First-principles data

Gd/Nb co-substituted Pca2₁ HfO₂ (Gd on 12.5% of cation sites, Nb on 12.5% of cation sites), stress-free, single Hf₂₄Gd₄Nb₄O₆₄ special quasirandom structure, lowest-barrier path found without constraints for polarization reversal in 32 formula units
functional: DFT-r2SCAN
remark: not checked against measurements
switching barrier: 23.1 meV per formula unit

N on O's site in amorphous InGaZnO4 of low density (5.53 g/cm³)
functional: DD-PBE0
remark: a learned potential made the glass; not checked against measurements, and a related check on crystals missed; a single hole may be bound too weakly
standard deviation over sites of the transition level (+1/0): 0.60 eV
standard deviation over sites of the transition level (0/-1): 0.28 eV
standard deviation over sites of the transition level above valence band (+1/0): 0.63 eV
standard deviation over sites of the transition level above valence band (0/-1): 0.31 eV

reaction of [Ni(H₂O)₆]²⁺ with C₇H₄O₃²⁻ in water to give [Ni(C₇H₄O₃)(H₂O)₄] and 2 H₂O, ligand, in any protonation state: salicylate
functional: ωB97M-V/C-PCM//B3LYP-D4 with no outer waters
remark: the same calculation in ωB97M-V/SMD missed its lab check
log10 of the binding constant at 25 °C: 27.6

reaction RuClBr(g) + e⁻ → RuCl⁺(g) + Br⁻(g) + e⁻
functional: B2GP-PLYP-D3(BJ)//ωB97X-D3(BJ)
remark: not checked against measurements
thermochemical threshold energy at 0 K: 8.33 eV

an interstitial O2 molecule in amorphous In-Ga-Zn oxide (In:Ga:Zn = 3:1:2), at a site beside a void where it rests at charge 0 as a triplet O2 molecule, with O bonded to no metal, and O bonded to no metal
functional: HISS
remark: a learned potential made the glass; not checked against measurements, and a related check on crystals missed; one site in one model
transition level below conduction band (0/-2): 0.42 eV
transition level below conduction band (0/-1): 0.68 eV
transition level below conduction band (-1/-2): 0.15 eV

hydroxylated (1̄11) surface of monoclinic HfO₂ with 2.3 terminal and 2.3 bridging OH groups per nm², Cl atom (bonded to B; accepting an H bond from O) of intact adsorbed BCl3, adsorbed at an areal density of 0.76/nm²
functional: r²SCAN ΔSCF on r²SCAN+rVV10 geometries
remark: its lab check passed, but had no case like this; a bond of the surface opens
core-level Cl 2p3/2 binding energy (from the vacuum level of the adsorbate-free surface, calibrated to one measured line): 204.32 eV

A15 triniobium aluminide
functional: DFT-HSE06
remark: not checked against measurements; the lattice has imaginary phonons at 295 K in one or more functionals; this method has a lower state, which isn't used
product ρλ of resistivity and mean free path (constant mean free path): 7.52 ×10⁻¹⁶ Ω m²

clean Co(0001), ordered monolayer of the thiol C2H6S (R-SH → RS* + ½ H2, R = ethyl), 3.81 molecules/nm², 1 per cell
functional: rev-vdW-DF2
remark: this kind of calculation missed its lab check; such changes were mostly too negative
change in work function on coating: -1.89 eV

a-Si₂N₂O with mixed termination (1.7 NH₂ + 3.4 OH + 3.4 NH per nm²), reaction Ge2H6 → Ge2H5* + H* (with the H going to the surface's N or O, opening one of the surface's Si-N bonds), in-plane cell area 1.18 nm², pressure of the gas 10 Pa
functional: transition-state theory on r²SCAN+rVV10
remark: this method missed its lab check on sticking probabilities; an unconfirmed saddle; its edge-sharing tetrahedra may be unusually reactive; one patch of a glass that a learned potential made; the saddle may be that of another motion; the slab has a lower form; with estimated vibrations
Arrhenius activation energy of the reaction from the adsorbed state (250 °C): 1.61 eV
log10 of the prefactor of the reaction from the adsorbed state in s⁻¹ (250 °C): 11.2
log10 of the rate constant of the reaction from the adsorbed state in s⁻¹ (250 °C): -4.4
log10 of the reverse rate constant in s⁻¹ (250 °C): 1.7
log10 of the forward rate per site in s⁻¹, ignoring the reverse reaction (250 °C): -12.5

Ni(PF₃)₄ on Al/Ni-terminated NiAl(110) with 21.9 preadsorbed Ni atoms per nm², surface cell area 1.64 nm²
functional: rev-vdW-DF2
remark: this method missed its lab check on clean surfaces; the program warned about an electronic state
adsorption energy (negative if bound): -0.52 eV
change in adsorption energy from the clean surface (positive if weaker): -0.07 eV

reaction Ti(CH3CH(CH3)O)4* → Ti(CH3CH(CH3)O)3(CH3C(CH3)O)* + H* on N/Ti-terminated TiN(100)
functional: harmonic transition-state theory on r²SCAN+rVV10//rev-vdW-DF2
remark: the same calculation in rev-vdW-DF2 missed its lab check on barriers; the barrier may be too low, as DFT didn't follow the whole path
log10 of the forward rate constant in s⁻¹ (200 °C): -5.8
log10 of the forward rate constant in s⁻¹ (300 °C): -2.5
log10 of the forward rate constant in s⁻¹ (400 °C): -0.2
log10 of the backward rate constant in s⁻¹ (300 °C, per site at unit coverages): 7.2
log10 of the reaction probability per collision from the gas (300 °C): 0.0

reaction of Al(CH₃CH(CH₂)CH₃)3* with CuI* to form Al(CH₃CH(CH₂)CH₃)3I* and Cu* on aluminum-terminated θ-CuAl₂(001)
functional: harmonic transition-state theory on r²SCAN+rVV10//rev-vdW-DF2
remark: the same calculation in rev-vdW-DF2 missed its lab check on barriers; only an estimate, as no saddle converged; further bonds break past the saddle
log10 of the forward rate constant in s⁻¹ (200 °C, per site at unit coverages): -7.9
log10 of the forward rate constant in s⁻¹ (300 °C, per site at unit coverages): -4.5
log10 of the forward rate constant in s⁻¹ (400 °C, per site at unit coverages): -2.1

F on O's site in amorphous In-Ga oxide (In:Ga = 1:1), charge -1, as a fluoride ion, with two electrons trapped near it, with F bonded to In at 2.21 Å, In at 2.34 Å, In at 2.44 Å
functional: DFT-r2SCAN
remark: a learned potential made the glass; the ion has left its site, so it's more like an interstitial near a neutral vacancy
highest harmonic wavenumber of the defect's atoms, with the host held: 352 cm-1
Bader charge of that F: -0.82 e

3C-silicon carbide (F4̄3m), lithium-on-carbon substitution
functional: DFT-r2SCAN
remark: this charge state isn't settled
Bader charge of the Li atom (defect charge +1): 0.81 e

gaseous SbCl3(NH3), name: amminetrichloroantimony
functional: r²SCAN-D4//ωB97X-D3(BJ)
remark: not checked against measurements
vertical ionization energy: 9.42 eV
adiabatic ionization energy: 8.93 eV
adiabatic electron affinity (the anion is in loosely held pieces): 1.70 eV
anion vertical detachment energy (the anion is in loosely held pieces): 3.65 eV

the gas-phase ion-pair formation e⁻ + InMe3(NCMe) → InMe3⁻ + MeCN⁺ + e⁻, NCMe: acetonitrile
functional: B2GP-PLYP-D3(BJ)//ωB97X-D3(BJ)
remark: not checked against measurements
thermochemical threshold energy at 0 K: 12.35 eV

gaseous CH3OH, N₂ bath gas at 100 Pa, reactant at 10 Pa
functional: unimolecular rate theory on PBE0-D3(BJ)
remark: the same calculation in ωB97M-V missed its lab check on main-group rates
log10 of an upper bound on the total one-step unimolecular decomposition rate in s⁻¹ (100 °C): -37.1
log10 of an upper bound on the total one-step unimolecular decomposition rate in s⁻¹ (200 °C): -26.3
log10 of an upper bound on the total one-step unimolecular decomposition rate in s⁻¹ (300 °C): -19.3
log10 of an upper bound on the total one-step unimolecular decomposition rate in s⁻¹ (400 °C): -14.4

iridium germanide Ir₃Ge₇ (Im3̄m), relaxed using the r2SCAN functional
functional: DFT-r2SCAN
product ρλ of resistivity and mean free path (constant mean free path): 136 ×10⁻¹⁶ Ω m²

Zr-Au compound ZrAu₃ (Pmmn), (110) top surface, in-plane current perpendicular to [001], single crystal, fully diffuse surfaces, setting with a < b
functional: r²SCAN + a Boltzmann size-effect model
remark: not checked against measurements; its bulk resistivity comes from a calculation that missed its lab check
thin-film resistivity at 295 K (5 nm thick): 34.6 μΩ cm
thin-film resistivity at 295 K (10 nm thick): 29.5 μΩ cm
thin-film resistivity at 295 K (20 nm thick): 27.0 μΩ cm

Re (rhenium) (P6₃/mmc), vacancy-assisted molybdenum migration, substituting for Re, as a complex with a vacant Re site
functional: DFT-r2SCAN
remark: this method missed its lab check on differences between solutes
activation energy of diffusion with equilibrium vacancies: 4.74 eV
activation energy of diffusion at a fixed vacancy concentration: 1.48 eV

MoCl₅_ads on molybdenum (110)
functional: detailed balance with unit sticking on RPBE//rev-vdW-DF2
remark: the same calculation in rev-vdW-DF2 missed its lab check on binding energies; some starts fell apart, so it may be short-lived
log10 of the desorption rate constant in s⁻¹ (200 °C): -24.6
log10 of the desorption rate constant in s⁻¹ (300 °C): -17.2
log10 of the desorption rate constant in s⁻¹ (400 °C): -12.0

clean W(110), tetrakis(tert-butoxo)hafnium adsorbed on a full inhibitor layer of acetic acid (bound by AcOH → C2H3O2* + ½ H2; 7.4 per nm²), 1.48 nm² supercell
functional: optB88-vdW//r²SCAN+rVV10
remark: not checked against measurements
molecular adsorption energy (negative if bound): -1.02 eV

gas-phase dissociative electron attachment e⁻ + SnMe(OH) → SnMe⁻ + OH
functional: PBE0-D3(BJ)//ωB97X-D3(BJ)
remark: not checked against measurements
thermochemical threshold energy at 0 K: 2.87 eV

SiF₂ adsorbed at the bare (110) facet of RuAl, molecularly adsorbed at 1.00 per nm²
functional: rev-vdW-DF2
remark: the same calculation in r2SCAN+rVV10 missed its lab check
adsorption energy (negative if bound): -2.97 eV

gaseous Al(NMe3), name: (trimethylamine)aluminium
functional: ωB97M-V without VV10//ωB97X-D3(BJ)
remark: not checked against measurements
mean static electronic polarizability: 19.9 Å³

NbAs (niobium arsenide) (I4₁md), unsupported (100) film with a thickness of 0.52 nm, made, 3 monolayers
functional: RPBE on rescaled r²SCAN geometries
remark: this method missed its lab check on elements' work functions
work function: 4.34 eV

aqueous-phase scission of the silicon–tin bond in SiH₃-SnH₃ (a molecular model for SiGeSn) by the HF₂⁻ ion, 3 additional explicit water molecules, 1 M etchant, associative mechanism
functional: ωB97M-V/C-PCM//B3LYP-D4
remark: this method missed its lab check; the change with temperature is unreliable
log10 of the Eyring rate per bond in s⁻¹ (80 °C, 1 mol/L of etchant): 3.7

gaseous CoH2F, name: fluorodihydridocobalt
functional: PBE0-D3(BJ)//ωB97X-D3(BJ)
remark: not checked against measurements; the double hybrid and the other functionals disagree; a ground state's spin is unsure; a species has a lower, rearranged form
vertical ionization energy: 9.83 eV

B-doped anatase TiO₂ with 1 B on the Ti sublattice and 1 H at interstitial sites per 8 f.u., energetically preferred among sampled configurations, mechanically free, P1 structure
functional: r²SCAN+rVV10
remark: not checked against measurements
theoretical band gap: 2.5 eV

polar orthorhombic (Pca21) Hf0.5Zr0.5O2 with Ti on 6.25% of the cation sites, (111) film at +2% biaxial strain, one quasi-random Hf15Zr15Ti2O64 cell, uniform polarization reversal with oxygen crossing the cation planes, through Pbcm
functional: HSE06 on r²SCAN+rVV10 geometries
remark: not checked against measurements
switching barrier: 191.8 meV per formula unit

pair of neutral S and Mo atoms in vacuum, most stable electronic state found, E = 0 for the dissociated atoms
functional: scalar-relativistic r²SCAN
remark: not checked against measurements
interaction energy (1.1 Å apart): 69.24 eV
interaction energy (1.2 Å apart): 43.79 eV
interaction energy (1.3 Å apart): 27.03 eV
interaction energy (1.4 Å apart): 15.65 eV
interaction energy (1.5 Å apart): 8.216 eV
interaction energy (1.6 Å apart): 3.422 eV

diamond cubic silicon, iridium interstitial, q = 0, S = 1/2, approximate Cs symmetry
functional: DD-PBE0 on HSE06 geometries
net spin on all the Ir atoms: 0.14 electrons
net spin on all the Si atoms: 0.85 electrons